Simulation summary

According to DFT (r2SCAN), BAl3P3As (Pm, monoclinic) has a hole effective mass m_h* harmonically averaged over directions of 0.372 m0.
At the DFT (r2SCAN) level, Al5P2As3 (I-4m2, tetragonal) shows a hole effective mass m_h* harmonically averaged over directions of 0.338 m0, a Hill shear modulus of 47.89 GPa, a VRH Young's modulus of 120.3 GPa, a C11 of 155.7 GPa and a C12 of 30.97 GPa.
According to DFT (PBEsol), InPO4 (I41/amd, tetragonal) has a hole effective mass m_h* harmonically averaged over directions of 3.808 m0, a Hill shear modulus of 62.10 GPa, a VRH Young's modulus of 163.8 GPa, a C11 of 238.2 GPa and a C12 of 39.92 GPa.
According to SCAN+rVV10, MgHfO3 (R-3, rhombohedral) (remark: doubtful) has a hole effective mass m_h* harmonically averaged over directions of 2.078 m0.